MS-PBEl gives a (110)-oriented surface of V₈Ru [I4/mmm, no. 139] (18.8 Å film) a density of states within about 0.2 eV of the Fermi energy of 1.247 states/eV per atom.
HSE06+D3(BJ) predicts that V4Se3S5 [Cm] has a calculated bandgap of 0.00 eV.
vdW-DF-C09 gives Fe₂IrCo₂NiGa₂ [P4̄m2, no. 115] a density of states within about 0.4 eV of the Fermi energy of 0.707 states/eV per atom, a spin polarization around the Fermi energy of -42.24 % and a highest spin moment of any atom of 2.715 μB.
r2SCAN+rVV10 gives a neutral Sb vacancy in Ga4PAs2Sb [Pm] (32-atom cell) (remark: doubtful: the moment doesn't fit the electron count, so bands are partly filled on this k-mesh) a calculated ε(lowest unoccupied) − ε(highest occupied) of 0.000 eV.
PBEsol gives GaAl₄N₂As₃ [R3m, no. 160] an E_form of -0.34 eV per atom.
r2SCAN+D3(BJ) predicts that a neutral selenium-on-sulfur antisite (SeS) (next to 3 Sn) in TaSn₂S₂Se₄ [P3m1, no. 156] (36-atom cell, from the pure elements) has a formation energy of 0.25 eV.
r2SCAN+rVV10+SOC gives a substitutional tin impurity at the indium site (SnIn) in Pt₃In [C2/m, no. 12] (1 in 8) a density of states within about 0.4 eV of the Fermi energy of 0.570 states/eV per atom.
HSE06 gives a (112̄0)-oriented surface of Sr₂TeBr₂ [P3̄m1, no. 164] (7.1 Å film) an electron affinity (EA) of 1.98 eV.
r2SCAN predicts that a (112̄0)-oriented surface of SrPtWO₆ [P312, no. 149] (5.2 Å film) (remark: doubtful: a missing or small moment may come from starting with too little spin, or none) has a calculated bandgap of 0.15 eV.
MACE-MPA-0 (machine-learned potential) predicts that SrMgAu₂Ga₂ [C2/m, no. 12] has a cell volume per atom of 21.8 Å3/atom.
PBEsol gives a (112̄0)-oriented surface of Fe₇Co [P6̄m2, no. 187] (3.6 Å film) (remark: doubtful: the cells may differ in a second way, such as a distortion that only some of them made, so their differences needn't come from the stated change) a nearest-neighbor distance averaged over all atoms of 2.339 Å, an extent of the slab's atomic coordinates along the surface normal of 2.721 Å and a shortest interatomic distance d_min of 2.319 Å.
r2SCAN predicts that a substitutional zinc impurity at the aluminum site (ZnAl) (5-fold site) in La₂Ag₂Al₃ [C2/m, no. 12] (1 in 12) has a density of states within about 0.4 eV of the Fermi energy of 0.602 states/eV per atom.
PBEsol+SOC gives tetragonal tungstia [P4/ncc, no. 130] a calculated largest spacing between adjacent energy levels near the Fermi level of 1.069 eV and a calculated ε(lowest unoccupied) − ε(highest occupied) of 1.069 eV. In the lab, WO3 (P21/c) shows a band gap of 2.7 eV (n-type).
GAM gives α-germanium(II) telluride [R3m, no. 160] a calculated largest spacing between adjacent energy levels near the Fermi level of 0.567 eV and a calculated ε(lowest unoccupied) − ε(highest occupied) of 0.567 eV. Measurements on it find an optical gap of 0.5 eV.
PET-OMat-S+D3(BJ) (machine-learned potential) gives MgZn₂Al₃Sb₃Te₃ [Cm, no. 8] an E_form of -0.27 eV per atom.
SOGGA gives a substitutional titanium impurity at the iron site (TiFe) in iron hemiboride (Fe₂B) [I4/mcm, no. 140] (1 in 16) (remark: doubtful: it includes the strain energy of another functional's geometry) a ΔE_sub of -0.49 eV.
PBEsol gives the (110) surface of Sr3PbTe4 [P4/mmm] (6.6 Å film) a calculated direct gap Eg,dir of 1.841 eV.
r2SCAN+rVV10 predicts that a substitutional arsenic impurity at the selenium site (AsSe) (next to 3 Hf) in Hf₂PtS₄Se₂ [P3m1, no. 156] (25% As) has a calculated ε(lowest unoccupied) − ε(highest occupied) of 0.000 eV.
WC gives Fe2Co3PtNi2 [Cmmm] a magnetic moment per atom of 1.52 Bohr magnetons per atom.
r2SCAN+D3(BJ) gives a (100)-oriented surface of Cs₂CdGeTe₄ [I4̄2m, no. 121] (13.5 Å film) a surface energy of 0.28 J/m2.
rev-vdW-DF2 predicts that a neutral tellurium-on-lead antisite (TePb) (site 5 of 6) in ordered Pb₃CdSe₀.₅Te₃.₅ [Pm, no. 6] (32-atom cell, from the pure elements) (remark: doubtful: it includes the strain energy of another functional's geometry) has a formation energy of 1.56 eV.
HISS gives Nb2MnIr3 [P2/m] a magnetic moment per atom of 0.37 Bohr magnetons per atom.
AM05 gives S substituting for O (next to 1 Mo) in La6MoO12 [R-3] (8.33% S) a calculated largest spacing between adjacent energy levels near the Fermi level of 2.046 eV and a calculated ε(lowest unoccupied) − ε(highest occupied) of 2.046 eV.
HSE06 predicts that a (112̄0)-oriented surface of TaVB₄ [P6/mmm, no. 191] (9.1 Å film) has a WF of 4.88 eV.